DFT results

At the HISS + one-dimensional multiphonon theory with HSE06 coupling level, interstitial Na in α-quartz SiO2 [P3221] (net spin 1 μB at charge 0 and 0 μB at charge -1, in a metastable form at charge -1) (remark: one charge is never the lowest (negative U); one vibration describes it poorly; near or past the s-wave limit, so it only shows fast capture; such values missed their lab check badly, and real capture can be far faster) shows an electron trapping cross-section at 300 K, direct multiphonon mechanism, trap charge 0 before capture of 1.3e-14 cm².